Q: What does rev-vdW-DF2//r2SCAN+rVV10 give for the reaction Ru(dmpd)2 → C14H21Ru* + H* (by C-H scission; Ru(dmpd)2 = bis(2,4-dimethylpentadienyl)ruthenium) at a full inhibitor layer of acetic acid (bound by AcOH → C2H3O2* + ½ H2; 7.6 per nm²), less one molecule per cell, on pristine Ru(0001) (cell footprint 1.57 nm²) (remark: not checked against measurements; a product has no bond to the surface, and might desorb)?
A: The reaction energy before product desorption, relative to the separated reactants is 0.72 eV.